Q: What does LDA give for Zn/Zr co-substituted Al<sub>0.75</sub>Sc<sub>0.25</sub>N in the layered hexagonal phase, kept flat, with cation-site fractions of 4.17% and 4.17%, respectively (stress-free, one quasi-random Al32Sc12Zr2Zn2N48 cell) (remark: not checked against measurements)?
A: The energy difference from the wurtzite phase, E − E<sub>wurtzite</sub> is 54.0 meV per formula unit.

Task: estimate the HSE06 on r²SCAN+rVV10 geometries result for zinc-blende AlN co-doped with 4.17% Zn on the cation sublattice and 4.17% O on the anion sublattice (stress-free, one quasi-random Al46Zn2N46O2 cell) (remark: not checked against measurements).
Answer: energy difference from the wurtzite phase, E − E<sub>wurtzite</sub> 48.4 meV per formula unit

Q: What does PBEsol give for layered hexagonal GaN doped with 25 cat% Cr, held flat (stress-free, one quasi-random Ga36Cr12N48 cell) (remark: not checked against measurements; a structure has almost no gap, so the k-mesh may be too coarse; an electronic state is unsure)?
A: The energy difference from the wurtzite phase, E − E<sub>wurtzite</sub> is 286.4 meV per formula unit.

Q: What does r2SCAN give for B3-type Zn<sub>0.67</sub>Mg<sub>0.33</sub>O:Zr with cation-site occupancies of 4.17% Zr and 4.17% compensating vacancies (stress-free, one quasi-random Zn28Mg16Zr2O48 cell) (remark: not checked against measurements)?
A: The energy difference from the wurtzite phase, E − E<sub>wurtzite</sub> is 35.8 meV per formula unit.

Task: estimate the r²SCAN+rVV10 result for layered hexagonal (held flat) Zn0.67Mg0.33O with Al on 4.17% of the cation sites and compensating vacancies on 2.08% of the cation sites (stress-free, one quasi-random Zn29Mg16Al2O48 cell) (remark: not checked against measurements).
Answer: energy difference from the wurtzite phase, E − E<sub>wurtzite</sub> 26.1 meV per formula unit

Task: estimate the HSE06 on r²SCAN+rVV10 geometries result for magnesium and hafnium co-doped AlN, rocksalt phase, at 25% and 25% of the cation sites, respectively (stress-free, one quasi-random Al24Mg12Hf12N48 cell) (remark: the same calculation in r2SCAN+rVV10 missed its lab check).
Answer: energy difference from the wurtzite phase, E − E<sub>wurtzite</sub> -34.8 meV per formula unit

Task: estimate the LDA result for Be/Ge co-substituted AlN in the layered hexagonal phase, kept flat, with cation-site fractions of 12.5% and 12.5%, respectively (stress-free, one quasi-random Al36Be6Ge6N48 cell) (remark: not checked against measurements).
Answer: energy difference from the wurtzite phase, E − E<sub>wurtzite</sub> 259.9 meV per formula unit

Task: estimate the HSE06 on r²SCAN+rVV10 geometries result for B3-type ZnO:Ga with cation-site occupancies of 8.33% Ga and 4.17% compensating vacancies (stress-free, one quasi-random Zn42Ga4O48 cell) (remark: not checked against measurements).
Answer: energy difference from the wurtzite phase, E − E<sub>wurtzite</sub> 27.1 meV per formula unit

Task: estimate the HSE06 on r²SCAN+rVV10 geometries result for Zn<sub>0.67</sub>Mg<sub>0.33</sub>O in the flat-layer P6_3/mmc-type hexagonal structure (planarity imposed), cation sites 12.5% occupied by La and 6.25% vacant for charge neutrality (stress-free, one quasi-random Zn23Mg16La6O48 cell) (remark: not checked against measurements).
Answer: energy difference from the wurtzite phase, E − E<sub>wurtzite</sub> 92.3 meV per formula unit

Q: What does r²SCAN+rVV10 give for cubic rocksalt (B1) Zn<sub>0.67</sub>Mg<sub>0.33</sub>O doped with indium on 4.17% of the cation sites, charge-balanced by vacancies on 2.08% of the cation sites (stress-free, one quasi-random Zn29Mg16In2O48 cell) (remark: this method missed its lab check)?
A: The energy difference from the wurtzite phase, E − E<sub>wurtzite</sub> is -17.9 meV per formula unit.

Q: What does PBEsol give for zinc blende AlN with Ga on 12.5% of the cation sites and La on 12.5% of the cation sites (stress-free, one quasi-random Al36Ga6La6N48 cell) (remark: not checked against measurements)?
A: The energy difference from the wurtzite phase, E − E<sub>wurtzite</sub> is 28.6 meV per formula unit.

Task: estimate the r2SCAN result for Ca/Sn co-substituted GaN in the layered hexagonal phase, kept flat, with cation-site fractions of 12.5% and 12.5%, respectively (stress-free, one quasi-random Ga36Ca6Sn6N48 cell) (remark: not checked against measurements).
Answer: energy difference from the wurtzite phase, E − E<sub>wurtzite</sub> 354.8 meV per formula unit

Task: estimate the PBEsol result for Zn/Ge co-substituted GaN in the layered hexagonal phase, kept flat, with cation-site fractions of 16.7% and 16.7%, respectively (stress-free, one quasi-random Ga32Zn8Ge8N48 cell) (remark: not checked against measurements).
Answer: energy difference from the wurtzite phase, E − E<sub>wurtzite</sub> 433.5 meV per formula unit

Q: What does HSE06 on r²SCAN+rVV10 geometries give for Sr/Si co-substituted AlN in the layered hexagonal phase, kept flat, with cation-site fractions of 12.5% and 12.5%, respectively (stress-free, one quasi-random Al36Sr6Si6N48 cell) (remark: not checked against measurements)?
A: The energy difference from the wurtzite phase, E − E<sub>wurtzite</sub> is 344.1 meV per formula unit.

Q: What does r²SCAN+rVV10 give for cubic rocksalt (B1) Zn<sub>0.67</sub>Mg<sub>0.33</sub>O doped with scandium on 4.17% of the cation sites, charge-balanced by vacancies on 2.08% of the cation sites (stress-free, one quasi-random Zn29Mg16Sc2O48 cell) (remark: this method missed its lab check)?
A: The energy difference from the wurtzite phase, E − E<sub>wurtzite</sub> is -29.4 meV per formula unit.

Q: What does r²SCAN+rVV10 give for layered hexagonal (held flat) AlN with Li on 16.7% of the cation sites and Ta on 16.7% of the cation sites (stress-free, one quasi-random Al32Li8Ta8N48 cell) (remark: not checked against measurements)?
A: The energy difference from the wurtzite phase, E − E<sub>wurtzite</sub> is 37.5 meV per formula unit.